| Formula | Symmetry | System | Functional | Cleavage energy [J/m2] |
|---|---|---|---|---|
| Hf3Se2 | I4/mmm | sheet, 3 layers | r2SCAN+D3(BJ) | 0.63 |
| Fe2NiTe2 | Ibam | sheet, 2 layers | r2SCAN+rVV10 | 0.39 |
| ZrTeS4 | P2/m | sheet, 2 layers | HSE06+D3 | 0.24 |
| TaMoTe4 | No. 31 | sheet, number of layers: 1 | rVV10 | 0.50 |
| InSb3S6 | Cmc21 | sheet, 1 layer | r2SCAN+D3(BJ) | 0.40 |
| TiSbSe4 | No. 12 | sheet, number of layers: 1 | rVV10 | 0.40 |
| 14H polytype of lead(II) iodide | - | sheet, 3L | rVV10 | 0.26 |
| WMo2ReSe8 | No. 6 | sheet, 2L | r2SCAN+D3(BJ)-ATM | 0.34 |
| MnAsSe4 | No. 12 | sheet, 2L | rVV10 | 0.47 |
| Nb2Sn3S10 | No. 12 | sheet, number of layers: 1 | rev-vdW-DF2 | 0.40 |
| TiS2 | C2/m | sheet, 1 layer | LDA | 0.31 |
| HfS2 (hafnium disulphide) | No. 166 | sheet, 2L | r2SCAN+rVV10 | 0.28 |